With r2SCAN, we obtain for CsAg3S2 (space group P-3m1) a net spin moment of 0.0 Bohr magnetons per atom.
With r2SCAN, we obtain for V2CO (space group R-3m) a net spin moment of 0.0 Bohr magnetons per atom.
With r2SCAN, we obtain for MgSnP2 (space group P-4m2) a net spin moment of 0.0 Bohr magnetons per atom.
With r2SCAN, we obtain for Ca3PdP2 (space group Pnma) a net spin moment of 0.0 Bohr magnetons per atom.
With r2SCAN+rVV10, we obtain for RhAsS (space group P2_13) a net spin moment of 0.0 Bohr magnetons per atom.
Calculations on ZnGe3As2 (space group I-4m2) with HSE06 yield a net spin moment of 0.0 Bohr magnetons per atom.
Calculations on SrPbLa2Ni2Ru2O12 (space group P1) with r2SCAN yield a net spin moment of 0.0 Bohr magnetons per atom.
Calculations on ScMgPt2 (space group P4/mmm) with r2SCAN+rVV10 yield a net spin moment of 0.0 Bohr magnetons per atom.
With HSE06, we obtain for ordered Zr0.75Ti0.25SnO3 (space group R3m) a net spin moment of 0.0 Bohr magnetons per atom.
Calculations on Pd3CuZn2 (space group P4/mmm) with r2SCAN yield a net spin moment of 0.0 Bohr magnetons per atom.
Calculations on Be2ThGeN4 (space group I-42m) with r2SCAN yield a net spin moment of 0.0 Bohr magnetons per atom.
Calculations on RbK2CoV2O8 (space group C2/m) with r2SCAN+rVV10 (remark: the magnetic order is undecided) yield a net spin moment of 0.3 Bohr magnetons per atom.
Calculations on Hf2InC (space group R-3m) with r2SCAN yield a net spin moment of 0.0 Bohr magnetons per atom.
With HSE06, we obtain for Ca2Al3O6 (space group I-43m) a net spin moment of 0.0 Bohr magnetons per atom.
With r2SCAN+rVV10, we obtain for Cd4PTe2I (space group Pmn2_1) a net spin moment of 0.0 Bohr magnetons per atom.
Calculations on ZnAl2TiN4 (space group Pmn2_1) with r2SCAN yield a net spin moment of 0.0 Bohr magnetons per atom.
Calculations on OsBeSi (space group I4mm) with r2SCAN+rVV10 yield a net spin moment of 0.0 Bohr magnetons per atom.
With r2SCAN, we obtain for CdSc2O4 (space group Fd-3m) a net spin moment of 0.0 Bohr magnetons per atom.
With r2SCAN, we obtain for Li5Si2B12 (space group P-1) a net spin moment of 0.0 Bohr magnetons per atom.
With r2SCAN, we obtain for LiTlTe2 (space group I-42d) a net spin moment of 0.0 Bohr magnetons per atom.
Calculations on BiGe2O6 (space group P-31m) with r2SCAN+rVV10 yield a net spin moment of 0.0 Bohr magnetons per atom.
With r2SCANh, we obtain for LiZnTaO4 (space group P4322) a net spin moment of 0.0 Bohr magnetons per atom.
Calculations on Ti3Ir2ZnO (space group Fd-3m) with r2SCAN yield a net spin moment of 0.0 Bohr magnetons per atom.
With HSE06, we obtain for Ag2ZnPtO4 (space group P-31m) a net spin moment of 0.0 Bohr magnetons per atom.